HSE run on LaRhNiSi2 [P4/nmm, #129] (remark: doubtful: it includes the strain energy of another functional's geometry) finished: enthalpy of formation = -1.07 eV atom⁻¹
r2SCAN-L run on Ti6Ta2Mo [P-3, #147] (remark: doubtful: it includes the strain energy of another functional's geometry) finished: enthalpy of formation = 0.02 eV atom⁻¹
SG4 run on Ti2ZnGe3 [Amm2] (remark: doubtful: it includes the strain energy of another functional's geometry) finished: enthalpy of formation = -0.52 eV atom⁻¹
BEEF-vdW run on YBiO2I2 [P4mm, #99] finished: enthalpy of formation = -1.99 eV atom⁻¹
r²SCAN run on Cs2AgCuBr6 [I4/mmm, #139] finished: enthalpy of formation = -1.22 eV atom⁻¹
GGA-PBEsol run on MoMnAs [F-43m, #216] finished: enthalpy of formation = -0.23 eV atom⁻¹
r²SCAN run on Rb2PdH4 [P42/mnm, #136] finished: enthalpy of formation = -0.35 eV atom⁻¹
MS1 run on Ba2HgAsP [Cmc21, #36] (remark: doubtful: it includes the strain energy of another functional's geometry) finished: enthalpy of formation = -0.98 eV atom⁻¹
HSE run on SrPdAuSn2 [P4/nmm, #129] (remark: doubtful: it includes the strain energy of another functional's geometry) finished: enthalpy of formation = -0.69 eV atom⁻¹
HSE run on Ba2Ni3PdP8 [P-4m2, #115] finished: enthalpy of formation = -0.74 eV atom⁻¹
PET-OMAD-S (machine-learned potential) run on MgCd3Ta4Cu16 [P-43m, #215] finished: enthalpy of formation = 0.10 eV atom⁻¹
MACE-MPA-0 (machine-learned potential) run on La3Y2Bi4Sb [Imm2, #44] finished: enthalpy of formation = -1.04 eV atom⁻¹
SevenNet-0 (machine-learned potential) run on HfSeTe [P-3m1, #164], 2D form, 1 layer thick (remark: doubtful: it includes the strain energy of another functional's geometry) finished: enthalpy of formation = -1.09 eV atom⁻¹
r²SCAN run on ZrPd2Ag [P4/mmm, #123] finished: enthalpy of formation = -0.55 eV atom⁻¹
PET-OMAD-S (machine-learned potential) run on IrPTe [Pca21] finished: enthalpy of formation = -0.53 eV atom⁻¹
PET-OMAD-S (machine-learned potential) run on NbPt2Se3Te3 [Cm, #8] (remark: doubtful: it includes the strain energy of another functional's geometry) finished: enthalpy of formation = -0.38 eV atom⁻¹
GGA-PBEsol run on Ca6NiAs2 [P-62m, #189] finished: enthalpy of formation = -0.64 eV atom⁻¹
SevenNet-l3i5 (machine-learned potential) run on Nb4W3Mo2 [P-3m1, #164] finished: enthalpy of formation = -0.11 eV atom⁻¹
r2SCAN+D3(BJ)-ATM run on TaSn2 [Fddd] finished: enthalpy of formation = -0.02 eV atom⁻¹
WC run on GaAl3AsPSb2 [Cm, #8] (remark: doubtful: it includes the strain energy of another functional's geometry) finished: enthalpy of formation = -0.27 eV atom⁻¹
vdW-DF3-opt2 run on Al3B3N3Sb2P [P31m, #157] finished: enthalpy of formation = -0.45 eV atom⁻¹
SevenNet-0 (machine-learned potential) run on ThZrTiO6 [Cm, #8] finished: enthalpy of formation = -3.43 eV atom⁻¹
AM05 run on RhNi2Zn3 [P4/mmm] (remark: doubtful: it includes the strain energy of another functional's geometry) finished: enthalpy of formation = -0.31 eV atom⁻¹
r2SCAN+D3(BJ) run on BiSbTe3 [Pmn21, #31], 2D form, 1 layer thick finished: enthalpy of formation = -0.07 eV atom⁻¹
GGA-PBEsol run on Sr5AgO6 [C2/m, #12] finished: enthalpy of formation = -2.31 eV atom⁻¹
GGA-PBEsol run on Zr2TiN2 [C2/m, #12] finished: enthalpy of formation = -1.63 eV atom⁻¹
PET-MAD-S 1.6 (machine-learned potential) run on Ag4Cu [Cmcm] finished: enthalpy of formation = 0.06 eV atom⁻¹
GGA-PBEsol run on Zr3Ti3CoSeS [P-6, #174] finished: enthalpy of formation = -0.89 eV atom⁻¹
GGA-PBEsol run on Fe4Co3Pd [I4/mmm, #139] finished: enthalpy of formation = 0.04 eV atom⁻¹
LDA run on ScBi3O6 [P21/c, #14] (remark: doubtful: it includes the strain energy of another functional's geometry) finished: enthalpy of formation = -2.09 eV atom⁻¹
GGA-PBEsol run on Y3Sn7 [Cmmm, #65] finished: enthalpy of formation = -0.65 eV atom⁻¹
HSE run on CaAu5Ga2 [Immm, #71] (remark: doubtful: it includes the strain energy of another functional's geometry) finished: enthalpy of formation = -0.36 eV atom⁻¹